DFT results

Task: estimate the HSE06 result for the sulfur-carbon pair (S_N–C_N) in BN (boron nitride) (F4̄3m, no. 216) (charge +1, spin 1/2, about Cs symmetry, nucleus: B with 3 N at 1.56 to 1.59 Å and 1 C at 1.57 Å, 1.57 Å from the atom with the most spin, mean of 2 alike) (remark: in a test radical the isotropic part was over 25% off the all-electron value).
Answer: isotropic hyperfine parameter a for ¹¹B -12.0 MHz and ¹¹B anisotropic hyperfine constant b (A∥ = a + 2b) 1.39 MHz

Q: What does PBEsol on HSE06 geometries give for the calcium-boron pair (Ca_Al–B_Al) in wurtzite aluminium nitride (P6₃mc, no. 186) (charge +1, spin 1, about C1 symmetry, nucleus: B with 3 N at 1.45 to 1.54 Å, part of the defect, 2.82 Å from the atom with the most spin)?
A: The isotropic hyperfine parameter a for ¹¹B is 0.85 MHz, the ¹¹B anisotropic hyperfine constant b (A∥ = a + 2b) is 0.33 MHz, the CQ(¹¹B) is 3.20 MHz and the local spin population from Voronoi analysis is 0.003 electrons.